Calculated properties

- bare Ru(0001) surface, reaction C8H18O3P* + H2O → OctPO3H2 + OH* at a full inhibitor layer of octylphosphonic acid (bound by OctPO3H2 → PC8H18O3* + ½ H2; 5.7 per nm²), 1.57 nm² surface unit cell, gas-phase pressure of 10 Pa: transition-state theory on r2SCAN+rVV10 (remark: this method missed its lab check on layers' densities and losses; a higher saddle may lie on the way; includes a rearrangement of the surface; other bonds change too) log10 of the net rate per site in s⁻¹, ignoring competing reactions (150 °C) -30.6, log10 of the net rate per site in s⁻¹, ignoring competing reactions (250 °C) -24.7, log10 of the net rate per site in s⁻¹, ignoring competing reactions (350 °C) -20.7, log10 of the net rate per site in s⁻¹, ignoring competing reactions (450 °C) -17.8
- bare Mo(110), MoF6 adsorbed on a full inhibitor layer of trimethoxy(propyl)silane (bound by Si(nPr)(OMe)3 → SiC5H13O2* + CH2O* + ½ H2; 2.0 per nm²), less one molecule per cell,, 1.54 nm² cell: rev-vdW-DF2//r2SCAN+rVV10 (remark: not checked against measurements; the reference layer relaxed to a lower form) molecular adsorption energy (negative if bound) -4.28 eV
- TiN(100) (clean surface), tris(methylcyclopentadienyl)yttrium adsorbed on a full inhibitor layer of aniline (bound by aniline → C6H6N* + ½ H2; 4.5 per nm²), 1.78 nm² surface unit cell, gas-phase pressure of 10 Pa: transition-state theory on rev-vdW-DF2//r2SCAN+rVV10 (remark: not checked against measurements; with estimated vibrations) log10 of the equilibrium fractional coverage by the intact molecule, ignoring reactions (250 °C) -10.6
- bare Cu(111) surface, reaction [C4H9S]* + Ta(NtBu)(NMe2)3 → NMe2* + [C4H9S]Ta(NtBu)(NMe2)2 (Ta(NtBu)(NMe2)3 = (tert-butylimido)tris(dimethylamido)tantalum) at a full inhibitor layer of butanethiol (bound by BuSH → C4H9S* + ½ H2; 6.1 per nm²), 1.48 nm² surface unit cell, gas-phase pressure of 10 Pa: transition-state theory on r2SCAN+rVV10 (remark: not checked against measurements; a surface atom is drawn up, over an unknown barrier; an inhibitor lifts off the surface, over an unknown barrier; from a constrained structure, not a true saddle; with estimated vibrations) Arrhenius activation energy of the reaction from the adsorbed state (250 °C) 3.51 eV, log10 of the prefactor of the reaction from the adsorbed state in s⁻¹ (250 °C) 10.5, log10 of the rate constant of the reaction from the adsorbed state in s⁻¹ (250 °C) -23.4, log10 of the reaction probability per collision (250 °C) -38.9
- bare Co(0001) surface, reaction Ru(EtCp)(dmpd) → Ru(EtCp)* + dmpd* (Ru(EtCp)(dmpd) = (2,4-dimethylpentadienyl)(ethylcyclopentadienyl)ruthenium), 0.84 nm² of surface per supercell: RPBE//r2SCAN+rVV10 (remark: r2SCAN+rVV10 missed its lab check on barriers; crowded by its periodic images) transition-state energy (relative to the separated reactants) 1.88 eV
- amorphous HfO2 with 6.7 OH/nm², reaction O-H* + HfCpCl3 → O-Hf(C5H5)Cl2* + HCl (HfCpCl3 = trichloro(cyclopentadienyl)hafnium) at a full inhibitor layer of acetylacetone (enol) (bound by Hacac + OH* → C5H7O2* + H2O; 3.3 per nm²), 1.19 nm² surface unit cell, gas-phase pressure of 10 Pa: transition-state theory on rev-vdW-DF2//r2SCAN+rVV10 (remark: not checked against measurements; a surface atom is drawn up, over an unknown barrier; an unconfirmed saddle; one patch of a glass that a learned potential made; with estimated vibrations) log10 of the rate constant of the reaction from the adsorbed state in s⁻¹ (250 °C) -7.1
- bare c-TaN(100) (distorted), reaction Hf(NMe2)4 → C8H23HfN4* + H* (by C-H scission, on the surface's metal atoms; Hf(NMe2)4 = tetrakis(dimethylamido)hafnium) at a full inhibitor layer of bis(dimethylamino)dimethylsilane (bound by SiMe2(NMe2)2 → SiC4H12N* + C2H6N*; 1.3 per nm²), 1.54 nm² of surface per supercell: rev-vdW-DF2//r2SCAN+rVV10 (remark: not checked against measurements; a product has no bond to the surface, and might desorb; its electronic state is in doubt; the ideal slab's distortion is peculiar to this cell) reaction energy (from the separated reactants to the adsorbed products) 0.29 eV
- bare W(110) surface, reaction [C4H9S]* + HfI4 → I* + [C4H9S]HfI3 at a full inhibitor layer of butanethiol (bound by BuSH → C4H9S* + ½ H2; 6.1 per nm²), less one molecule per cell,, 1.48 nm² of surface per supercell: rev-vdW-DF2//r2SCAN+rVV10 (remark: not checked against measurements; the reference layer relaxed to a lower form; the top may be a constrained point on the way into the layer) transition-state energy (relative to the separated reactants) 2.04 eV
- amorphous SiO2 with 4.1 OH/nm², reaction [C8H17O3P]H* + HfCl4 → [C8H17O3P]HfCl3* + HCl at a full inhibitor layer of octylphosphonic acid (bound by OctPO3H2 + OH* → PC8H18O3* + H2O; 4.1 per nm²), less one molecule per cell,, 1.45 nm² surface unit cell, gas-phase pressure of 10 Pa: transition-state theory on rev-vdW-DF2//r2SCAN+rVV10 (remark: not checked against measurements; a higher saddle may lie on the way; from a constrained structure, not a true saddle; one patch of a glass that a learned potential made; the products lie above the transition state; the reference layer relaxed to a lower form; the separated products may be too high; the slab has a lower form; with estimated vibrations) log10 of the net rate per site in s⁻¹, ignoring competing reactions (150 °C) 0.9, log10 of the net rate per site in s⁻¹, ignoring competing reactions (250 °C) 0.7, log10 of the net rate per site in s⁻¹, ignoring competing reactions (350 °C) 0.6
- disordered RuO2 adlayer on Ru(0001) with surface OH coverage of 3.8 per nm² (model of native RuOx on Ru), reaction MoCl5 → MoCl4* + Cl* at a full inhibitor layer of acetylacetone (enol) (bound by Hacac + OH* → C5H7O2* + H2O; 2.5 per nm²), less one molecule per cell,, 1.57 nm² surface unit cell, gas-phase pressure of 10 Pa: transition-state theory on optB88-vdW//r2SCAN+rVV10 (remark: not checked against measurements; a structure isn't fully relaxed; its electronic state is in doubt; one patch of a glass that a learned potential made; the product can fall back, so it assumes a further step that takes 1 s; with estimated vibrations) log10 of the net rate per site in s⁻¹, ignoring competing reactions (250 °C) 2.0, log10 of the net rate per site in s⁻¹, ignoring competing reactions (400 °C) 1.6, log10 of the net rate per site in s⁻¹, ignoring competing reactions (550 °C) 0.3
- Si(110) surface with each topmost Si atom capped by one hydrogen atom, reaction Ge2H6 → GeH2(GeH3)* + H* (opening one of the surface's Si-Si bonds), 1.25 nm² surface unit cell, gas-phase pressure of 10 Pa: transition-state theory on rev-vdW-DF2//r2SCAN+rVV10 (remark: this method missed its lab check on sticking probabilities; a higher saddle may lie on the way; other bonds change too; the product can fall back, so it assumes a further step that takes 1 s) log10 of the net rate per site in s⁻¹, ignoring competing reactions (150 °C) -23.4, log10 of the net rate per site in s⁻¹, ignoring competing reactions (250 °C) -19.2, log10 of the net rate per site in s⁻¹, ignoring competing reactions (350 °C) -17.9, log10 of the net rate per site in s⁻¹, ignoring competing reactions (450 °C) -17.1
- hydroxylated monoclinic ZrO2(-111), with 4.5 bridging OH per nm², carrying the product of O-H* + Ru(PhEt)(Et-chd) → O-Ru(PhEt)(Et-chd·H)*, reaction Ru(PhEt)(Et-chd·H)* + H2 → Ru(Et-chd·H)(H2)* + PhEt (with further changes of bonds, with the co-reactant's H-H bond parted), 1.33 nm² of surface per supercell: r2SCAN+rVV10 (remark: other bonds change too) length of the new Ru-H bond in the product 1.57 Å
- Co native oxide surface model: wurtzite CoO(0001), 5.7 OH/nm², all bridging, reaction C4H9O3P* + H* → C4H10 + O3P* at a full inhibitor layer of butylphosphonic acid (bound by BuPO3H2 → PC4H10O3* + H*; 2.8 per nm²), 1.40 nm² of surface per supercell: transition-state theory on optB88-vdW//r2SCAN+rVV10 (remark: r2SCAN+rVV10 missed its lab check on layers' densities and losses; a product that is written as adsorbed lies loose; other bonds change too; this method nearly closes the oxide's gap) log10 of the reverse rate constant in s⁻¹ (250 °C) -3.1, Arrhenius activation energy of desorption of the gaseous product (250 °C) 0.53 eV, log10 of the rate constant of desorption of the gaseous product in s⁻¹ (250 °C) 11.0
- SiC (4H polytype, (0001) surface, one OH bound to each top Si), reaction O-H* + HfCp(NMe2)3 → O-Hf(NMe2)3* + CpH (HfCp(NMe2)3 = (cyclopentadienyl)tris(dimethylamido)hafnium), 0.98 nm² of surface per supercell: HSE06-D3(BJ)//r2SCAN+rVV10 (remark: r2SCAN+rVV10 missed its lab check on barriers; on the hexagonally stacked one of this polytype's two terraces; the saddle may be that of another motion) activation barrier (from the adsorbed state) 2.10 eV, transition-state energy (relative to the separated reactants) 1.30 eV
- amorphous WO3 with 4.1 OH per nm² (a model of tungsten's native oxide), reaction O-H* + MoO2Cl2 → O-MoO2Cl* + HCl at a full inhibitor layer of trimethoxy(propyl)silane (bound by Si(nPr)(OMe)3 + H* → SiC5H13O2* + CH4O; 2.0 per nm²), less one molecule per cell,, 1.46 nm² cell, gas at 10 Pa: transition-state theory on r2SCAN+rVV10 (remark: not checked against measurements; from a constrained structure, not a true saddle; one patch of a glass that a learned potential made; with estimated vibrations) Arrhenius activation energy of the reaction from the adsorbed state (400 °C) 0.44 eV, log10 of the prefactor of the reaction from the adsorbed state in s⁻¹ (400 °C) 13.2, log10 of the rate constant of the reaction from the adsorbed state in s⁻¹ (400 °C) 10.0, log10 of the reverse rate constant in s⁻¹ (400 °C) 12.0, log10 of the reaction probability per collision (400 °C) -1.5
- bare Pt(111) surface, reaction Ru(cymene)(chd) → Ru(chd)* + cymene* (Ru(cymene)(chd) = (1,3-cyclohexadiene)(p-cymene)ruthenium), 1.07 nm² of surface per supercell: rev-vdW-DF2//r2SCAN+rVV10 (remark: not checked against measurements; its electronic state is in doubt) reaction energy (from the separated reactants to the adsorbed products) -2.89 eV